DFT results

crystal & functional & remark & result \\
\hline
amorphous Co90Nb10 & r2SCAN & a learned potential made the glass & mass density 8.910 g/cm^3; mean coordination number (MCN) 12.575; mean bond length 2.548 Å; formation energy E$_{f}$ 0.093 eV atom⁻¹ \\
amorphous Sb$_{40}$Te$_{29}$Se$_{31}$ & r²SCAN+rVV10 & a learned potential made the glass & mass density 5.550 g/cm^3; E 20.569 GPa; mean coordination number (MCN) 2.624; mean bond length 2.775 Å; formation energy E$_{f}$ -0.098 eV atom⁻¹ \\